Simulation summary

crystal & symmetry & case & functional & remark & total magnetic moment per atom [μ_B/atom] \\
\hline
IrCo3 & P-6m2 & - & PBEsol & not the ground state & 1.22 \\
Au5 Mn1 & Pmmn, orthorhombic & biaxial ε$_∥$ = -2.4%, (100) plane & PBEsol & - & 0.71 \\
Ag1 Co8 & I4/mmm, tetragonal & - & PBEsol & - & 1.42 \\
KVF2Cl2 & P4/mmm & - & r2SCAN & - & 0.33 \\